DFT results

compound & space group & system & method & remark & conduction band minimum below the vacuum level [eV] \\
\hline
(001)-oriented ordered Cd0.25Zn0.75Se surface & Amm2 & outermost layer a half-occupied layer of CdZn, subsurface 2 Se, from the bulk band edges & r2SCAN+rVV10 & - & 4.05 \\
(001)-oriented Ag3Rh(PO4)2 surface & C2/m & outermost layer a half-occupied layer of Ag, subsurface O, from the bulk band edges & DFT-HSE06 & - & 3.12 \\
(130)-oriented K2NaInSb2 surface & Cmce & outermost layer K, subsurface Sb, K, NaIn, Sb, K and Sb, from the bulk band edges & DFT-HSE06 & - & 1.76 \\
(01-12)-oriented SrNi2(AsO4)2 surface & R-3 & outermost layer O, subsurface Ni, from the bulk band edges & r2SCAN+U & - & 3.47 \\
(110)-oriented Ba2SrBN3 surface & P4/mmm & outermost layer Ba2SrBN3, subsurface Ba2SrBN3, from the bulk band edges & DFT-HSE06 & - & 0.85 \\
(110)-oriented Ag3CuIn4Te8 surface & P-4 & outermost layer AgCuIn2Te4, subsurface Te, from the bulk band edges & r2SCAN+rVV10 & - & 4.59 \\
BaZn2P2 & I4/mmm & (101) surface, ending in half a plane of Ba over Zn, from the bulk band edges & DFT-r2SCAN & - & 2.34 \\
CrO3 & Ama2 & (100) surface, ending in half a plane of CrO2 over O, from the bulk band edges & DFT-HSE06 & - & 6.20 \\
(10-10)-oriented Cu2GaCrO4 surface & P-3m1 & outermost layer CuO2, subsurface GaCr, from the bulk band edges & r2SCAN+U & - & 3.53 \\
(101)-oriented SnBrCl surface & Pnma & outermost layer 2 Br, subsurface Sn, from the bulk band edges & DFT-HSE06 & - & 3.48 \\
(100)-oriented ordered Ge0.75Si0.25 surface & P-4m2 & outermost layer GeSi, subsurface 2 Ge, from the bulk band edges & DFT-HSE06 & - & 4.16 \\
(011)-oriented AgMnPO4 surface & P-1 & outermost layer 4 O, subsurface Mn, from the bulk band edges & DFT-HSE06 & - & 3.76 \\
(001)-oriented Sr3CuPtO6 surface & C2/c & outermost layer a half-occupied layer of O, subsurface a half-occupied layer of Pt, O, a half-occupied layer of O and Sr, from the bulk band edges & DFT-HSE06 & - & 2.62 \\
(100)-oriented K2Na(NH2)3 surface & P42/m & outermost layer 2 H, subsurface 2 H, 2 N, 2 H, NaN (out of NaNH2) and 4 K, from the bulk band edges & DFT-r2SCAN & - & 2.35 \\
(100)-oriented NaPrTe2 surface & Fd-3m & outermost layer NaPrTe2, subsurface NaPrTe2, from the bulk band edges & DFT-HSE06 & 4f levels left out & 3.54 \\
(10-11)-oriented Sc3VO6 surface & R-3 & outermost layer a half-occupied layer of V, subsurface O, from the bulk band edges & DFT-HSE06 & - & 2.42 \\
(110)-oriented Sr2SnO4 surface & P42/ncm & outermost layer O, subsurface Sr, from the bulk band edges & DFT-HSE06 & - & 1.14 \\
(110)-oriented Ba3VO5 surface & I4/mcm & outermost layer 2 O, subsurface Ba2V2O4, from the bulk band edges & r2SCAN+U & - & 2.45 \\
Mg3Nb6O11 & P-3m1 & (10-10) surface, ending in half a plane of O over MgO, from the bulk band edges & DFT-HSE06 & - & 3.08 \\
(011)-oriented Rb2AgVS4 surface & Fddd & outermost layer Rb, subsurface S, from the bulk band edges & r2SCAN+rVV10 & - & 2.57 \\
(001)-oriented NdBO3 surface & Pnma & outermost layer O, subsurface Nd, from the bulk band edges & DFT-HSE06 & 4f levels left out & -0.30 \\
(010)-oriented K3GaTe3 surface & P21/c & outermost layer KTe, subsurface KTe and K, from the bulk band edges & DFT-HSE06 & - & 2.48 \\
(10-10)-oriented 6H-perovskite Ba3MgSb2O9 surface & - & outermost layer a half-occupied layer of Ba2Mg2, subsurface O, from the bulk band edges & DFT-HSE06 & - & 0.55 \\
(102)-oriented defect chalcopyrite ZnGa2Se4 surface & - & outermost layer Se, subsurface ZnGa2Se3, from the bulk band edges & DFT-HSE06 & - & 4.09 \\
CaWO4 & P2/c & (010) surface, ending in 2 O over Ca, from the bulk band edges & DFT-r2SCAN & - & 3.63 \\
(10-1)-oriented pseudowollastonite-type SrGeO3 surface & - & outermost layer O, subsurface Sr, from the bulk band edges & DFT-HSE06 & - & 2.82 \\
(110)-oriented ZnSO4 surface & Cmcm & outermost layer O, subsurface S and 2 O, from the bulk band edges & DFT-HSE06 & - & 5.30 \\
(10-11)-oriented CaZn3(CO3)4 surface & R32 & outermost layer O, subsurface O and C, from the bulk band edges & DFT-r2SCAN & - & 2.07 \\
(110)-oriented Ag7PS6 surface & P213 & outermost layer AgS2, subsurface 2 Ag, from the bulk band edges & DFT-HSE06 & - & 4.08 \\
(110)-oriented Hg2CdSeS2 surface & Cmc21 & outermost layer HgCdSeS, subsurface Hg2S2, from the bulk band edges & r2SCAN+rVV10 & - & 5.51 \\
(101)-oriented KBaPO4 surface & Pnma & outermost layer 2 O, subsurface K, from the bulk band edges & DFT-HSE06 & - & -0.23 \\
(001)-oriented Ag2GeO3 surface & P212121 & outermost layer Ag, subsurface O, from the bulk band edges & DFT-r2SCAN & - & 5.99 \\